First-principles data

HSE06 on r2SCAN geometries gives Si_As at the Ga-core Lomer edge dislocation in AsGa (F-43m) (Burgers vector 1/2⟨110⟩, line along ⟨110⟩, glide plane (001), core structure: 5/7 ring, one defect per 16.0 Å of line) (remark: not checked against measurements; includes the potential of a charged line, which depends on the cell; the crystal between the cell's cores is strongly sheared) a charge transition level ε(+1/-1) at the dislocation core, relative to the bulk VBM of 0.37 eV.
DFT (r2SCAN) predicts that interstitial Mo at the perfect screw dislocation in Si (Fd-3m) (Burgers vector 1/2⟨110⟩, line along ⟨110⟩, core structure: glide set, reconstructed with a double period, one defect per 15.4 Å of line) (remark: not checked against measurements) has an ε(+1/0) − E<sub>VBM</sub> in the bulk of 0.08 eV.
DFT (r2SCAN) gives Mn_Al at the As core of the 30° Shockley partial dislocation in AlAs (F-43m) (Burgers vector 1/6⟨112⟩, line along ⟨110⟩, glide plane (111), core structure: glide set, with its core atoms paired along the line, one defect per 16.1 Å of line) (remark: not checked against measurements) an ε(+1/0) − E<sub>VBM</sub> in the bulk of 0.06 eV and an ε(0/-1) − E<sub>VBM</sub> in the bulk of 0.38 eV.
HSE06 on r2SCAN geometries gives C interstitial atom at the C core of the edge-type Lomer dislocation in CSi (F-43m) (Burgers vector 1/2⟨110⟩, line along ⟨110⟩, glide plane (001), core structure: 5/7 ring, one defect per 12.3 Å of line) (remark: not checked against measurements; the crystal between the cell's cores is strongly sheared) an ε(+1/0) − E<sub>VBM</sub> in the bulk of 1.74 eV.